Simulation summary

the gas-phase reaction NbBr → Nb + Br
functional: a collision-limit estimate on ωB97M-V//PBE0-D3(BJ)
remark: not checked against measurements; spin-orbit coupling is treated only roughly
common logarithm of an upper bound on the high-pressure-limit rate constant in s⁻¹ at 200 °C: -25.8
common logarithm of an upper bound on the high-pressure-limit rate constant in s⁻¹ at 300 °C: -18.8
common logarithm of an upper bound on the high-pressure-limit rate constant in s⁻¹ at 400 °C: -13.8